Simulation summary

crystal  symmetry  theory  density of states within about 0.2 eV of the Fermi level [states/eV per atom]
trigonal Mo2Zr4BN  P-3m1  DFT (PBE)  0.867